Simulation summary

We ran mBEEF on a (11$\bar{2}$0)-oriented Ca1 Ga1 Pd1 Zn1 surface (space group R3m) (film 8.7 angstroms in thickness) and found that its DOS near E$_{F}$ (about ±0.2 eV) is 0.634 states/eV per atom.
We ran optB88-vdW on a film with its surfaces parallel to the (100) planes of N1 Sc3 Si1 (thickness t ≈ 9 Å (ordered-cell indices), Lu substitution at the outermost Sc sites) and found that its DOS near E$_{F}$ (about ±0.2 eV) is 0.871 states/eV per atom.
We ran r²SCAN on a (110)-oriented Ca1 Sr2 surface (space group I4/mmm) (film 5.8 angstroms in thickness) and found that its DOS near E$_{F}$ (about ±0.2 eV) is 1.161 states/eV per atom.
We ran WC on the (110) surface of ThAu2In (space group Fm-3m) (12.5 Å film) and found that its DOS near E$_{F}$ (about ±0.2 eV) is 0.598 states/eV per atom.
We ran GGA-PBEsol on half-Heusler ScPtSn and found that its DOS near E$_{F}$ (about ±0.2 eV) is 0.898 states/eV per atom and its ⟨v$_{F}$⟩ is 3.514 10⁵ m/s.
When Mo1 Pt3 (space group Pmmm) is calculated with r2SCAN+SOC, the DOS near E$_{F}$ (about ±0.2 eV) is 0.704 states/eV per atom and the ⟨v$_{F}$⟩ is 5.168 10⁵ m/s.
We ran GGA-PBEsol on a (11$\bar{2}$0)-oriented Co1 Ni2 Si3 V3 surface (space group P3m1) (film 3.7 angstroms in thickness) and found that its DOS near E$_{F}$ (about ±0.2 eV) is 0.971 states/eV per atom, its near-E$_{F}$ spin polarization is 13.50 % and its max. atomic spin moment m$_{s}$ is 1.288 Bohr magnetons.
We ran HSEsol on a (10$\bar{1}$0)-oriented Al1 Sb2 Y6 surface (space group P$\bar{6}$2m) (film 14.1 angstroms in thickness) and found that its DOS near E$_{F}$ (about ±0.2 eV) is 0.746 states/eV per atom.
We ran r2SCAN+rVV10 on a (10$\bar{1}$0)-oriented Ag1 In2 Sc3 surface (space group P$\bar{3}$m1) (film 4.3 angstroms in thickness) and found that its DOS near E$_{F}$ (about ±0.2 eV) is 1.072 states/eV per atom.
When a (111)-oriented Ag3 Te1 surface (space group Pm$\bar{3}$m) (film 9.8 angstroms in thickness) is calculated with MS-PBEl, the DOS near E$_{F}$ (about ±0.2 eV) is 0.225 states/eV per atom.
When a (11$\bar{2}$0)-oriented Ni3 Pd1 surface (space group R$\bar{3}$m) (film 7.7 angstroms in thickness) is calculated with DFT-LDA, the DOS near E$_{F}$ (about ±0.2 eV) is 1.793 states/eV per atom, the near-E$_{F}$ spin polarization is -78.61 % and the max. atomic spin moment m$_{s}$ is 0.822 Bohr magnetons.
We ran r2SCAN+SOC on a (11$\bar{2}$0)-oriented Au1 In1 Sc1 surface (space group P$\bar{6}$m2) (film 9.3 angstroms in thickness) and found that its DOS near E$_{F}$ (about ±0.2 eV) is 0.851 states/eV per atom.
When Al3 Ge2 Mg3 Pd1 (space group P$\bar{6}$2m) is calculated with r²SCAN, the DOS near E$_{F}$ (about ±0.2 eV) is 0.181 states/eV per atom.
We ran HSE on a (100)-oriented Nb1 Ru2 Ta2 W1 surface (space group Cmmm) (film 4.4 angstroms in thickness) and found that its DOS near E$_{F}$ (about ±0.2 eV) is 0.668 states/eV per atom.
We ran r2SCAN+SOC on Nb1 Se6 Zr2 (space group C2/m) and found that its DOS near E$_{F}$ (about ±0.2 eV) is 0.366 states/eV per atom.
When the (10-10) surface of Sc4Pd2AuGa (space group R-3m) (5.4 Å film) is calculated with r²SCAN, the DOS near E$_{F}$ (about ±0.2 eV) is 0.730 states/eV per atom.
We ran r²SCAN on the (11-20) surface of Pt3Ag (space group R-3m) (5.5 Å film) and found that its DOS near E$_{F}$ (about ±0.2 eV) is 1.321 states/eV per atom.
We ran DFT-LDA on a (110)-oriented CsCl-type FeSi surface (film 13.5 angstroms in thickness) and found that its DOS near E$_{F}$ (about ±0.2 eV) is 0.393 states/eV per atom.
When the (10-10) surface of Y2ZrIr3 (space group P63/mmc) (14.6 Å film) is calculated with HSEsol, the DOS near E$_{F}$ (about ±0.2 eV) is 0.448 states/eV per atom.
When the (010) surface of Zr5In (space group Cmmm) (13.6 Å film) is calculated with HSE, the DOS near E$_{F}$ (about ±0.2 eV) is 1.162 states/eV per atom.
When the (11-20) surface of IrCo2Ni (space group P-6m2) (6.5 Å film) is calculated with r²SCAN, the DOS near E$_{F}$ (about ±0.2 eV) is 0.837 states/eV per atom, the near-E$_{F}$ spin polarization is -52.55 % and the max. atomic spin moment m$_{s}$ is 2.190 Bohr magnetons.
We ran sX-LDA on a (111)-oriented L12 YTl$_{3}$ surface (film 5.4 angstroms in thickness) (remark: doubtful) and found that its DOS near E$_{F}$ (about ±0.2 eV) is 0.628 states/eV per atom.
We ran OFR2 on Ir2 Pt1 (space group P$\bar{3}$m1) and found that its DOS near E$_{F}$ (about ±0.2 eV) is 1.178 states/eV per atom and its ⟨v$_{F}$⟩ is 4.830 10⁵ m/s.
We ran r²SCAN on the (110) surface of ScZrRuCo (space group P4mm) (6.7 Å film) and found that its DOS near E$_{F}$ (about ±0.2 eV) is 0.727 states/eV per atom and its near-E$_{F}$ spin polarization is -14.82 %.